1. diamond cubic Si in Fd-3m, C on Si's site next to In on Si's site, charge 0, spin 1/2, about Cs symmetry, nucleus: Si with 4 Si at 2.34 to 2.36 Å, 3.77 Å from the atom with the most spin, mean of 2 alike: HSE06 (remark: the cell is far too small for this state; the isotropic part lacks core polarization) smallest-magnitude principal value of the ²⁹Si hyperfine tensor 0.01 MHz, intermediate-magnitude principal value of the ²⁹Si hyperfine tensor 0.07 MHz, ²⁹Si HF tensor principal value Aii (largest in magnitude) -7.40 MHz